Calculated properties

* diffusion of N in bulk bcc Ta: r2SCAN (remark: this method missed its lab check) substitutional N energy relative to the most stable N site there 2.77 eV, ΔE(N_i) relative to the most stable N state there 0.00 eV